Within r2SCAN, an atomically thin sheet of MoSeTe (biaxial in-plane strain ε = +1%) (remark: doubtful) is found to have an ionisation energy of 5.7 eV.